DFT results

Q: What does Boltzmann transport at a constant relaxation time (r2SCAN's bands fitted to HSE06's, with spin-orbit coupling) give for LaGaOSe2 in Pca21 (temperature: 900, bands: hse06, doping: 19)?
A: The Seebeck coefficient with 10¹⁹ holes per cm³ at 900 K from the bands alone is 429 μV/K, the conductivity mass with 10¹⁹ holes per cm³ at 900 K is 1.28 mₑ, the complexity factor with 10¹⁹ holes per cm³ at 900 K is 0.6, the peak power factor with holes at 900 K for 10 fs is 19.8 μW/(cm K²), the peak power factor with holes at 900 K for 10 fs along the best axis is 28.6 μW/(cm K²) and the ratio of the best axis's peak power factor with holes at 900 K to the worst axis's at that doping is 7.8.